Formula, Space group, Case, Functional, Remark, Isotropic ¹⁷⁷Hf hyperfine coupling a [MHz], Axial ¹⁷⁷Hf hyperfine coupling b (A∥ = a + 2b) [MHz]
monoclinic HfO2, P21/c, "Ca on Hf's site next to interstitial Li, charge 0, spin 1/2, about C1 symmetry, nucleus: Hf with 7 O at 2.04 to 2.24 Å, 3.43 Å from the atom with the most spin", PBEsol on HSE06 geometries, this charge is never the stable one; the isotropic part lacks core polarization, -8.44, 0.27